Computed values

Q: What does PBE give for rhombohedral ZnSiN2 (zinc silicon nitride) (R3m, #160)?
A: The stiffness matrix element C13 is 80.70 GPa, the stiffness matrix element C33 is 341.0 GPa and the stiffness matrix element C44 is 75.40 GPa.

Task: estimate the PBE result for rhombohedral ordered Mg0.4Zn0.6O (R3m, #160).
Answer: stiffness matrix element C13 75.47 GPa, stiffness matrix element C33 215.8 GPa and stiffness matrix element C44 37.04 GPa